[r2SCAN shifted to the HSE06 gap with spin–orbit coupling] trigonal CsTl2Bi2Cl9 (P-3m1): long-wavelength index of refraction = 2.08, high-frequency dielectric constant = 4.31, n(589 nm) = 2.21, zero-frequency electronic birefringence Δn(0) = 0.039, optical anisotropy Δn (589 nm) = 0.046, direct optical absorption onset E_onset at 1 μm⁻¹ = 2.73 eV
[r2SCAN meta-GGA] orthorhombic Sr2Pd4Al5 (Pnma): ⟨V_Bader⟩(Sr) = 19.6 Å3, ⟨V_Bader⟩(Pd) = 30.1 Å3, ⟨V_Bader⟩(Al) = 11.5 Å3